compound  space group  method  relative increase in electrical resistivity with temperature at 300 K [% per K]  resistivity ρ at T = 77 K [μΩ cm]  lowest 8 nm nanowire resistivity among the three axes at 300 K [μΩ cm]  current-weighted electron mean free path at 300 K [nm]  τ_Drude (300 K) [fs]  electronic part of the thermal conductivity at 300 K derived from the electrical resistivity via the W–F law [W/(m·K)]
Sr4Pd5P5  Cmcm, orthorhombic  DFT-PBEsol  0.37  5.9  32  6.8  12  18
Pd4S  P-42_1c, tetragonal  DFT-r2SCAN  0.36  10  64  3.8  12  13
PrAuAl  Pnma, orthorhombic  DFT-r2SCAN  0.35  17  84  2.4  5.7  8.5
Hf2Ag  I4/mmm, tetragonal  PBEsol+SOC  0.35  4.1  44  11  19  36
Ti5Al2C3  R-3m  DFT-r2SCAN  0.45  0.96  21  12  26  46
Mn5Si3-type Y5Si3  -  DFT-r2SCAN  0.36  23  170  3.6  13  5.5
Sc2MgIr4In  P4/mmm  PBEsol+SOC  0.36  1.3  24  21  30  92
Y2HfN3  Immm, orthorhombic  DFT-r2SCAN  0.46  1.2  29  10  11  46
NiAs-type CuSn  -  PBEsol+SOC  0.35  1.1  16  17  13  130
orthorhombic Mo2C  -  DFT-r2SCAN  0.40  4.2  40  3.5  6.6  22
Er2MgGe2  P4/mbm, tetragonal  DFT-r2SCAN  0.36  5.2  39  11  19  23
ScAu2  I4/mmm, tetragonal  PBEsol+SOC  0.35  2.2  23  15  22  64
Nb3AlC2  P6_3/mmc, hexagonal  DFT-r2SCAN  0.46  5.2  81  6.3  15  13
Ti4CN3  Pm-3m  DFT-r2SCAN  0.45  1.2  23  4.7  6.6  43
La3SnO  Pm-3m, cubic  DFT-r2SCAN  0.35  8.4  51  2.7  5.2  17
TiV3Ga2C2  P3m1, trigonal  DFT-r2SCAN  0.43  2.8  41  6.3  17  23
Mg2Ga5  I4/mmm, tetragonal  DFT-r2SCAN  0.36  2.9  33  13  12  43
Ti6ON2  P-31m, trigonal  DFT-r2SCAN  0.44  3.3  44  3.8  11  15
Sc4Bi3Te  Cmmm  PBEsol+SOC  0.36  4.2  41  9.4  16  28
BaPt2Ga4  Immm, orthorhombic  DFT-r2SCAN  0.35  3.2  19  9.6  11  42
SnP3  R-3m  DFT-r2SCAN  0.38  3.8  38  12  13  27
D88 Zr5Si3  -  DFT-r2SCAN  0.37  5.1  34  7.0  16  19
Zr2SbP  P6_3/mmc, hexagonal  PBEsol+SOC  0.38  3.9  67  15  30  24
D022 TaGa3  -  PBEsol+SOC  0.36  6.4  94  16  26  19
La3Ta2N6  I4/mmm  PBEsol+SOC  0.39  11  70  5.6  8.8  9.5
ThRhSn  P-62m  DFT-r2SCAN  0.34  9.7  45  12  23  16
Ca2AgSi3  Fmmm  DFT-r2SCAN  0.38  6.3  84  15  28  16
Ta3Ga2  P4/mbm, tetragonal  PBEsol+SOC  0.36  3.1  22  11  20  40
Sc2ZrN3  Immm, orthorhombic  DFT-r2SCAN  0.51  0.42  22  13  14  66
LaYMg2Ag4  R-3m  DFT-r2SCAN  0.34  8.2  47  3.7  6.2  19
ε-Cu3Sn  Pmmn  DFT-r2SCAN  0.35  1.2  16  16  14  120
half-Heusler NiZnSb  -  DFT-r2SCAN  0.36  1.3  18  13  14  95